Computed values

r2SCAN gives Ir2Co3PtAl2 [Pmmm] (under biaxial strain of -0.5% in the (001) plane) a mean density of states in a window of roughly ±0.2 eV centred on EF of 0.485 states/eV per atom, an electron spin polarization in an energy window around EF of -39.32 %, a largest local spin magnetic moment μ_spin of 1.973 Bohr magnetons, an E_strain of 0.646 meV atom⁻¹ and an average in-plane stress (σxx + σyy)/2 (tensile > 0) of -1.440 GPa.

PBEsol gives Ta4Pd [I4/m] (P = 2.5 GPa) a mean density of states in a window of roughly ±0.2 eV centred on EF of 0.880 states/eV per atom.

AM05 predicts that CaZn [Pnma] has a mean density of states in a window of roughly ±0.2 eV centred on EF of 0.768 states/eV per atom.

PBEsol gives Eu2Pd2Ag [C2/c] a mean density of states in a window of roughly ±0.2 eV centred on EF of 2.938 states/eV per atom, an electron spin polarization in an energy window around EF of 89.27 %, a shear modulus (VRH average) of 24.45 GPa, a Hill Young's modulus EH of 65.77 GPa, a largest local spin magnetic moment μ_spin of 6.764 Bohr magnetons and a Hill-averaged Poisson ratio of 0.345.

rMS-RPBEl predicts that ScTi2N3 [P-3m1] has a mean density of states in a window of roughly ±0.2 eV centred on EF of 0.317 states/eV per atom.

r²SCAN+rVV10 gives YMnC [P4_2/mmc] (remark: not the ground state) a mean density of states in a window of roughly ±0.2 eV centred on EF of 0.456 states/eV per atom, an electron spin polarization in an energy window around EF of -29.00 % and a largest local spin magnetic moment μ_spin of 2.892 Bohr magnetons.

BLYP gives Hf3Co [Cmcm] a mean density of states in a window of roughly ±0.2 eV centred on EF of 1.262 states/eV per atom.

r²SCAN+rVV10 gives LaCoGe6 [P4/mmm] (remark: doubtful) a mean density of states in a window of roughly ±0.2 eV centred on EF of 0.533 states/eV per atom.

r2SCAN gives V6WMn [Cmmm] a mean density of states in a window of roughly ±0.2 eV centred on EF of 1.109 states/eV per atom.

HSE06 predicts that Au2CuGa [P4/mmm] (constrained to the Pt2CuGa lattice) has a mean density of states in a window of roughly ±0.2 eV centred on EF of 0.221 states/eV per atom and a Fermi velocity averaged over the Fermi surface of 13.57 10⁵ m/s.

PBEsol predicts that TiW3C2N2 [P3m1] has a mean density of states in a window of roughly ±0.2 eV centred on EF of 0.394 states/eV per atom, an electron spin polarization in an energy window around EF of -6.31 % and a largest local spin magnetic moment μ_spin of 0.247 Bohr magnetons.

BEEF-vdW predicts that Ru2Co2Ni3 [Cmmm] has a mean density of states in a window of roughly ±0.2 eV centred on EF of 1.466 states/eV per atom, an electron spin polarization in an energy window around EF of -33.72 % and a largest local spin magnetic moment μ_spin of 1.758 Bohr magnetons.

HSE06 predicts that Ta3NbW2Ag2 [Pmm2] (P = 6 GPa) has a mean density of states in a window of roughly ±0.2 eV centred on EF of 0.681 states/eV per atom.

LDA gives MoCu3Te4 [P-43m] a mean density of states in a window of roughly ±0.2 eV centred on EF of 0.817 states/eV per atom, a shear modulus (VRH average) of 19.91 GPa, a Hill Young's modulus EH of 51.30 GPa, an elastic tensor component C11 of 61.39 GPa, an elastic tensor component C12 of 29.98 GPa and an elastic tensor component C44 of 23.33 GPa.

HSE06 gives AgCu3S2 [R-3m] a mean density of states in a window of roughly ±0.2 eV centred on EF of 0.029 states/eV per atom.

r²SCAN-L gives Ti4VC2N3 [R3m] a mean density of states in a window of roughly ±0.2 eV centred on EF of 0.351 states/eV per atom.